When the aqueous half-reaction [Ge(OH)3(H2O)2]⁺ + 2 e⁻ ⇌ [Ge(OH)3]⁻ + 2 H2O is calculated with r²SCAN-D4/SMD//B3LYP-D4 with 12 explicit outer waters (remark: the method's mean absolute error on like measurements is 0.30 V), the standard reduction potential vs SHE is -0.51 V.
We ran DFT (LDA) on polar orthorhombic (Pca21) Hf0.5Zr0.5O2 with Er on 6.25% of the cation sites and compensating vacancies on 1.56% of the O sites ((111) film at 0% biaxial strain, one quasi-random Hf15Zr15Er2O63 cell) (remark: not checked against measurements) and found that its lattice constant a is 5.200 Å, its lattice constant b is 5.013 Å and its lattice constant c is 5.047 Å.
When antipolar Pbca HfO2 with a cation-site Sn fraction of 6.25% and an uncompensated O-site vacancy fraction of 1.56% (zero pressure, one Hf30Sn2O63 SQS) is calculated with r²SCAN+rVV10 (remark: not checked against measurements), the energy relative to the polar Pca21 phase is -13.5 meV per formula unit.
We ran HSE06 at r²SCAN's lattice on Li replacing Zn neighboring N replacing O in wurtzite zinc monoxide (charge -1, C3v symmetry, local vibrational mode: the 3rd highest of 4, degenerate, in a phonon gap) (remark: its lab check passed, but had no case like this) and found that its harmonic wavenumber is 342 cm-1.